[DFT-r2SCAN] La1 Mg6 Sn6 (Immm): La 5d orbital occupancy per atom = 2.4, EF-referenced center of mass of the occupied La 5d partial DOS = -2.53 eV, La 4f orbital occupancy per atom = 0.2, EF-referenced center of mass of the occupied La 4f partial DOS = -1.13 eV, Sn 5s orbital occupancy per atom = 1.7, EF-referenced center of mass of the occupied Sn 5s partial DOS = -7.37 eV
[r²SCAN+rVV10] Cl6 Hg3 Se2 Zr1 (P21/c): Hg 5d orbital occupancy per atom = 9.9, band center ε_5d − E_VBM of occupied Hg states = -5.46 eV, Zr 4d orbital occupancy per atom = 2.4, Se 4p orbital occupancy per atom = 4.6, band center ε_4p − E_VBM of occupied Se states = -1.80 eV, Cl 3p orbital occupancy per atom = 5.5